{"compound": "neutral B atom interacting with a neutral Co atom in vacuum", "system": "lowest-energy electronic state found", "method": "scalar-relativistic r²SCAN", "energy of the second-lowest electron configuration found relative to the lowest at r = 1.1 Å [eV]": 0.61, "energy of the second-lowest electron configuration found relative to the lowest at r = 1.2 Å [eV]": 0.16, "energy of the second-lowest electron configuration found relative to the lowest at r = 1.3 Å [eV]": 0.24, "energy of the second-lowest electron configuration found relative to the lowest at r = 1.4 Å [eV]": 0.58}
{"compound": "neutral Ni atom interacting with a neutral Se atom in vacuum", "system": "lowest-energy electronic state found", "method": "scalar-relativistic r²SCAN", "energy of the second-lowest electron configuration found relative to the lowest at r = 1.8 Å [eV]": 0.74, "energy of the second-lowest electron configuration found relative to the lowest at r = 2 Å [eV]": 0.44}